Calculated properties

According to HSE06 ΔSCF on r2SCAN+rVV10 geometries, a surface P atom (bonded to 3 In, and to Hf of the adsorbate; 0.4 Å below the adsorbate-free surface's top heavy atom) beside intact adsorbed HfCl4 on clean (110)-oriented InP surface (surface coverage 0.68 nm⁻²) (remark: its lab check passed, but had no case like this) has a core-level P 2p3/2 binding energy (from the vacuum level of the adsorbate-free surface, calibrated to one measured line) of 133.68 eV and a core-level P 2p3/2 binding-energy shift (relative to the substrate's own line) of 0.34 eV.